hybrid DFT (HSE06) gives chromium replacing aluminum in w-AlN (charge +2, spin 1/2, about Cs symmetry, nucleus: Al with 4 N at 1.87 to 1.97 Å, 3.12 Å from the atom with the most spin, mean of 2 alike) (remark: the isotropic part lacks core polarization) an isotropic hyperfine parameter a for ²⁷Al of 10.3 MHz and a ²⁷Al dipolar hyperfine coupling b (A_∥ = a_iso + 2b) of 1.44 MHz.
r²SCAN on HSE06 geometries gives a complex of carbon replacing oxygen and aluminum replacing zirconium in m-O2Zr (charge 0, spin 1/2, on the O site with 3 Zr at a mean 2.09 Å, about C1 symmetry, nucleus: Al with 3 O at 1.78 to 1.89 Å and 1 C at 1.95 Å, part of the defect, 1.95 Å from the atom with the most spin) (remark: this charge is never the stable one; the isotropic part lacks core polarization) an isotropic hyperfine parameter a for ²⁷Al of -37.6 MHz and a ²⁷Al dipolar hyperfine coupling b (A_∥ = a_iso + 2b) of 1.82 MHz.
DD-PBE0 on HSE06 geometries gives a complex of tin replacing silicon and aluminum replacing silicon in alpha-quartz O2Si in #154 (charge 0, spin 1/2, about C1 symmetry, nucleus: Al with 4 O at 1.69 to 1.82 Å, part of the defect, 1.82 Å from the atom with the most spin) (remark: HSE06, which gave the structure, may spread the hole too far; the isotropic part lacks core polarization) an isotropic hyperfine parameter a for ²⁷Al of -24.7 MHz and a ²⁷Al dipolar hyperfine coupling b (A_∥ = a_iso + 2b) of 1.16 MHz.
PBEsol on HSE06 geometries gives a complex of phosphorus replacing silicon and aluminum replacing silicon in zircon-type O4SiZr (charge +1, spin 1/2, about Cs symmetry, nucleus: Al with 4 O at 1.71 to 1.81 Å, part of the defect, 1.81 Å from the atom with the most spin) (remark: the isotropic part lacks core polarization) an isotropic hyperfine parameter a for ²⁷Al of -18.2 MHz and a ²⁷Al dipolar hyperfine coupling b (A_∥ = a_iso + 2b) of 0.79 MHz.
hybrid DFT (HSE06) predicts that a complex of titanium replacing hafnium and aluminum replacing hafnium in HfO2 in #29 (charge 0, spin 1/2, about C1 symmetry, nucleus: Al with 6 O at 1.88 to 2.03 Å, part of the defect, 1.88 Å from the atom with the most spin) (remark: a lower, rearranged state exists; the electron may be partly the host's own; the isotropic part lacks core polarization) has an isotropic hyperfine parameter a for ²⁷Al of -31.1 MHz and a ²⁷Al dipolar hyperfine coupling b (A_∥ = a_iso + 2b) of 1.19 MHz.
hybrid DFT (HSE06) predicts that cobalt replacing aluminum in corundum (Al2O3) (charge -1, spin 3/2, about C3 symmetry, nucleus: Al with 6 O at 1.86 to 1.98 Å, 3.44 Å from the atom with the most spin, mean of 3 alike) (remark: the isotropic part lacks core polarization) has an isotropic hyperfine parameter a for ²⁷Al of 0.76 MHz and a ²⁷Al dipolar hyperfine coupling b (A_∥ = a_iso + 2b) of 0.52 MHz.
r²SCAN on HSE06 geometries predicts that Al on Si's site next to Hf on Si's site in β-Si3N4 in P63/m (charge 0, spin 1/2, about Cs symmetry, nucleus: Al with 4 N at 1.79 to 1.86 Å, part of the defect, 1.86 Å from the atom with the most spin) (remark: the isotropic part lacks core polarization) has an isotropic hyperfine parameter a for ²⁷Al of -19.9 MHz and a ²⁷Al dipolar hyperfine coupling b (A_∥ = a_iso + 2b) of 0.44 MHz.
hybrid DFT (HSE06) gives a complex of a substitutional boron atom and a substitutional aluminum atom in C in #227 (charge -1, spin 1/2, about C3v symmetry, nucleus: Al with 3 C at 1.78 Å and 1 B at 1.86 Å, part of the defect, 1.86 Å from the atom with the most spin) (remark: the isotropic part lacks core polarization) an isotropic hyperfine parameter a for ²⁷Al of 183 MHz and a ²⁷Al dipolar hyperfine coupling b (A_∥ = a_iso + 2b) of 50.2 MHz.
DD-PBE0 on HSE06 geometries gives a complex of aluminum replacing germanium and aluminum replacing germanium in argutite (GeO2) (charge 0, spin 1, about Cs symmetry, nucleus: Al with 6 O at 1.85 to 2.02 Å, part of the defect, 2.02 Å from the atom with the most spin) (remark: the isotropic part lacks core polarization) an isotropic hyperfine parameter a for ²⁷Al of -6.82 MHz and a ²⁷Al dipolar hyperfine coupling b (A_∥ = a_iso + 2b) of 0.52 MHz.